First-principles data

Crystal & Space group & System & Method & Remark & Result & measured \\
\hline
hexagonal HfN(10$\bar{1}$0) & P6$_{3}$/mmc & 8.1 Å slab & DFT-PBE & - & vacuum work function 3.69 eV & HfN (Fm-3m): work function = 3.7 eV \\
trigonal ordered CdSe$_{0.5}$Te$_{0.5}$(11$\bar{2}$0) & P3m1 & 8.9 Å slab & DFT-PBE & - & specific surface energy 0.21 J/m² & - \\
Cu2NF & P-4m2 & neutral N vacancy, 32-atom cell, from the pure elements & DFT-PBEsol & doubtful: it includes the strain energy of another functional's geometry & E$_{f}$ -1.10 eV & - \\
trigonal Cd$_{4}$Mg$_{2}$S$_{5}$Se & P3m1 & Au$_\text{Mg}$ (next to 1 S and 3 Se), substitution level 1/6 & DFT-PBE & - & length of lattice vector a 4.165 Å; c 20.53 Å; average bond length at the dopant site (4 nearest neighbors) 2.574 Å; lattice volume change on a per-atom basis 0.063 % & - \\
SnZrSe$_{4}$ & - & two-dimensional crystal & DFT (LDA) & - & vacuum work function 5.98 eV & - \\
trigonal ZnMg$_{2}$O$_{3}$ & P$\bar{3}$m1 & Cu$_\text{Zn}$, substitution level 1/9 & DFT-HSE06 & doubtful & calculated largest eigenvalue gap in the neighborhood of the Fermi level 2.281 eV & - \\
trigonal PbSiGe$_{2}$(11$\bar{2}$0) & P3m1 & 4.1 Å slab & PET-OMat-S (machine-learned potential) & - & specific surface energy 0.50 J/m² & - \\
L12 Ag$_{3}$Mg(111) & - & 7.1 Å slab & DFT-PBEsol & doubtful & electronic DOS in a window of about ±0.2 eV centered on the Fermi energy 0.402 states/eV per atom & - \\
alpha-Ga2O3 & R-3c & (0001) surface, 6.7 Å film & DFT-PBEsol & - & conduction band minimum below the vacuum level 4.09 eV & Ga2O3 (C2/m): electron affinity = 4 eV (approximate) \\
GaN(10$\bar{1}$0) & - & 8.3 Å slab & DFT-PBEsol & - & calculated band gap 1.64 eV & bulk GaN (hexagonal, P63mc): band gap = 3.5 eV (0 K) \\
SnPb$_{3}$ & - & (0001)-cut slab, thickness ~11 Å, Ge replacing the outermost Pb atoms & DFT-PBEsol & - & electronic DOS in a window of about ±0.2 eV centered on the Fermi energy 0.515 states/eV per atom & - \\
trigonal ordered GaSe$_{0.75}$S$_{0.25}$ & P3m1 & Si$_\text{Ga}$ (site 3 of 4), substitution level 1/16 & PBE+D3 & doubtful & total spin magnetic moment of the cell 0.005 μB; highest spin magnetic moment among all atomic sites 0.000 μB & - \\